{"formula": "gaseous SiCl2(OEt)", "case": "name: dichloro(ethoxo)silicon", "xc": "ωB97X-D3(BJ)", "OEt Hirshfeld spin population": 0.11}